Calculated properties

We ran r2SCAN+rVV10 on hydroxylated monoclinic HfO$_2$($\bar{1}$11), with 2.3 terminal OH and 2.3 bridging OH per nm², after replacing 3.1 OH per nm² by Br (periodic surface cell, 1.31 nm² in area) and found that its mean net atomic charge (Bader) of added Br with 2 Hf neighbours is -0.68 e and its average Br–Hf distance for added Br with 2 bonded Hf neighbours is 2.887 angstrom. We ran r2SCAN+rVV10 on Si(111):H (one H atop each top-layer Si atom) at an added H coverage of 1.7 per nm² (periodic surface cell, 1.15 nm² in area) (remark: a rebuilt layer, which a real surface needn't reach) and found that its mean net atomic charge (Bader) of added H with 1 Si neighbours is -0.67 e and its average H–Si distance for added H with 1 bonded Si neighbours is 1.498 angstrom. We ran r2SCAN+rVV10 on a rearranged form of fluorinated rutile TiO2(110), with terminal F and bridging F, after adsorbing 0.9 HF per nm² (1.15 nm² cell) (remark: sensitive to the slab's thickness) and found that its mean net atomic charge (Bader) of added F with 1 Ti neighbours is -0.57 e and its average F–Ti distance for added F with 1 bonded Ti neighbours is 1.753 angstrom.